First-principles data

Task: estimate the SevenNet-0 (machine-learned potential) result for the I(Te) defect (site 3 of 7) in ordered Hg0.125Zn0.875Se0.125Te0.875 in #6 (substitution level 1/14).
Answer: substitution energy -0.21 eV

Task: estimate the HISS result for the wolframite-type MgMoO4 (110) surface in #13 (film thickness 10.9 Å).
Answer: electron affinity (EA) 4.50 eV